First-principles data

* solid solution of 12 mol% AlSb in GaSb, Zn-doped at a level of 10^19.8 cm⁻³, after growth at 550 °C with anion share 0: r2SCAN (remark: an upper limit) log₁₀ of the charge carried by compensating defects in e per cm³ 12